DFT results

Within DFT-r2SCAN, GaPd8Mg2 in C2/m is found to have an ε″ (interband, 3 eV) of 10 and an ε″ (interband, 5 eV) of 5.6.

Within DFT-r2SCAN, AlMnGe in Cm is found to have an ε″ (interband, 0.5 eV) of 23, an ε″ (interband, 0.75 eV) of 34, an ε″ (interband, 1 eV) of 36, an ε″ (interband, 1.25 eV) of 39, an ε″ (interband, 1.5 eV) of 32 and an ε″ (interband, 2 eV) of 24.

Within DFT-r2SCAN, Sc8SbAs3Te4 in R-3m is found to have an ε″ (interband, 0.5 eV) of 7.8, an ε″ (interband, 0.75 eV) of 4.5, an ε″ (interband, 1 eV) of 5.6, an ε″ (interband, 1.25 eV) of 7.9, an ε″ (interband, 1.5 eV) of 9.0 and an ε″ (interband, 2 eV) of 8.3.

Within DFT-r2SCAN, SnGa in Pm-3m is found to have an ε″ (interband, 0.5 eV) of 59, an ε″ (interband, 0.75 eV) of 56, an ε″ (interband, 1 eV) of 38, an ε″ (interband, 1.25 eV) of 48, an ε″ (interband, 1.5 eV) of 24 and an ε″ (interband, 2 eV) of 25.

Within DFT-r2SCAN, Mn2N in P42/mnm is found to have an ε″ (interband, 3 eV) of 11 and an ε″ (interband, 5 eV) of 7.2.

Within DFT-r2SCAN, Pd3Au2Zn in Cmmm is found to have an ε″ (interband, 3 eV) of 9.7 and an ε″ (interband, 5 eV) of 4.6.

PdLaGe3 in I4mm was studied in DFT-r2SCAN, where its ε″ (interband, 0.5 eV) equals 31, its ε″ (interband, 0.75 eV) equals 32, its ε″ (interband, 1 eV) equals 26, its ε″ (interband, 1.25 eV) equals 31, its ε″ (interband, 1.5 eV) equals 31 and its ε″ (interband, 2 eV) equals 26.

Within DFT-r2SCAN, Y2Rh5Zn2Sn in P4/mbm is found to have an ε″ (interband, 3 eV) of 11 and an ε″ (interband, 5 eV) of 9.6.

Within DFT-r2SCAN, Pd2RhYB in P4/mmm is found to have an ε″ (interband, 3 eV) of 12 and an ε″ (interband, 5 eV) of 7.9.

Within DFT-r2SCAN, Sc3Zr4Al in Immm is found to have an ε″ (interband, 3 eV) of 14 and an ε″ (interband, 5 eV) of 6.4.

Within r2SCAN+rVV10, Ga2Ac2S in R-3m is found to have an ε″ (interband, 3 eV) of 10 and an ε″ (interband, 5 eV) of 6.9.

PtCaAs in P-6m2 was studied in DFT-r2SCAN, where its ε″ (interband, 3 eV) equals 5.7 and its ε″ (interband, 5 eV) equals 6.6.

GaCuRhSc in F-43m was studied in DFT-r2SCAN, where its ε″ (interband, 0.5 eV) equals 65, its ε″ (interband, 0.75 eV) equals 51, its ε″ (interband, 1 eV) equals 14, its ε″ (interband, 1.25 eV) equals 6.5, its ε″ (interband, 1.5 eV) equals 16 and its ε″ (interband, 2 eV) equals 11.

Within DFT-r2SCAN, Pd6Ag5Sn in P2/m is found to have an ε″ (interband, 0.5 eV) of 72, an ε″ (interband, 0.75 eV) of 36, an ε″ (interband, 1 eV) of 26, an ε″ (interband, 1.25 eV) of 23, an ε″ (interband, 1.5 eV) of 21 and an ε″ (interband, 2 eV) of 15.

Within DFT-r2SCAN, Al3PdSr in I4mm is found to have an ε″ (interband, 0.5 eV) of 30, an ε″ (interband, 0.75 eV) of 31, an ε″ (interband, 1 eV) of 43, an ε″ (interband, 1.25 eV) of 34, an ε″ (interband, 1.5 eV) of 27 and an ε″ (interband, 2 eV) of 14.

Within DFT-r2SCAN, YRhIr2B2 in Cmmm is found to have an ε″ (interband, 0.5 eV) of 52, an ε″ (interband, 0.75 eV) of 39, an ε″ (interband, 1 eV) of 21, an ε″ (interband, 1.25 eV) of 19, an ε″ (interband, 1.5 eV) of 20 and an ε″ (interband, 2 eV) of 20.

ZnCuNiNb in P4mm was studied in DFT-r2SCAN, where its ε″ (interband, 3 eV) equals 16 and its ε″ (interband, 5 eV) equals 9.5.

Within DFT-r2SCAN, Sn3PdRh5 in P63/mcm is found to have an ε″ (interband, 3 eV) of 12 and an ε″ (interband, 5 eV) of 8.9.

Within DFT-r2SCAN, Mg2LaSr in P4/mmm is found to have an ε″ (interband, 3 eV) of 9.0 and an ε″ (interband, 5 eV) of 3.0.

TlHg2Li3 in P4/mmm was studied in DFT-r2SCAN, where its ε″ (interband, 3 eV) equals 4.3 and its ε″ (interband, 5 eV) equals 2.0.

Sr3CaSi8 in R32 was studied in DFT-r2SCAN, where its ε″ (interband, 0.5 eV) equals 3.6, its ε″ (interband, 0.75 eV) equals 3.9, its ε″ (interband, 1 eV) equals 4.4, its ε″ (interband, 1.25 eV) equals 4.3, its ε″ (interband, 1.5 eV) equals 12 and its ε″ (interband, 2 eV) equals 25.

Within DFT-r2SCAN, SnGa4Au3Ca2 in P-4m2 is found to have an ε″ (interband, 3 eV) of 13 and an ε″ (interband, 5 eV) of 5.2.

Within DFT-r2SCAN, Ir2Te3 in R-3c is found to have an ε″ (interband, 3 eV) of 16 and an ε″ (interband, 5 eV) of 7.7.

Heusler InCu2Nd was studied in DFT-r2SCAN, where its ε″ (interband, 0.5 eV) equals 31, its ε″ (interband, 0.75 eV) equals 33, its ε″ (interband, 1 eV) equals 25, its ε″ (interband, 1.25 eV) equals 20, its ε″ (interband, 1.5 eV) equals 17 and its ε″ (interband, 2 eV) equals 21.

Within r2SCAN+rVV10, La6AsP3S2 in C2/m is found to have an ε″ (interband, 3 eV) of 5.8 and an ε″ (interband, 5 eV) of 7.5.

RhCo3 in Pmm2 was studied in DFT-r2SCAN, where its ε″ (interband, 0.5 eV) equals 81, its ε″ (interband, 0.75 eV) equals 51, its ε″ (interband, 1 eV) equals 38, its ε″ (interband, 1.25 eV) equals 43, its ε″ (interband, 1.5 eV) equals 46 and its ε″ (interband, 2 eV) equals 33.

BiIrSb in P21/c was studied in DFT-r2SCAN, where its ε″ (interband, 0.5 eV) equals 26, its ε″ (interband, 0.75 eV) equals 27, its ε″ (interband, 1 eV) equals 26, its ε″ (interband, 1.25 eV) equals 24, its ε″ (interband, 1.5 eV) equals 26 and its ε″ (interband, 2 eV) equals 21.

Within DFT-r2SCAN, Zn2PtNi5 in Cmmm is found to have an ε″ (interband, 3 eV) of 9.9 and an ε″ (interband, 5 eV) of 6.9.

Rh4MgY2As3 in P-4m2 was studied in DFT-r2SCAN, where its ε″ (interband, 3 eV) equals 13 and its ε″ (interband, 5 eV) equals 7.1.

Ta3GaB2 in P63/mmc was studied in DFT-r2SCAN, where its ε″ (interband, 3 eV) equals 16 and its ε″ (interband, 5 eV) equals 14.

AgPd7Sb2 in I4/mmm was studied in DFT-r2SCAN, where its ε″ (interband, 3 eV) equals 11 and its ε″ (interband, 5 eV) equals 5.1.

Within DFT-r2SCAN, ZnPt3Co2 in P4/mmm is found to have an ε″ (interband, 3 eV) of 16 and an ε″ (interband, 5 eV) of 6.4.